{"formula": "HfFe4Rh intermetallic", "sg": "F-43m", "xc": "r²SCAN+SOC", "spin magnetisation [T]": 1.49}
{"formula": "Cd2PaVO6 (cadmium protactinium vanadium oxide)", "sg": "R3", "xc": "r²SCAN+SOC", "spin magnetisation [T]": 0.18}
{"formula": "FeZn3 intermetallic", "sg": "Pm-3m", "xc": "r²SCAN+SOC", "spin magnetisation [T]": 0.49}
{"formula": "V4O3F9", "sg": "P1", "xc": "r²SCAN+SOC", "spin magnetisation [T]": 0.29}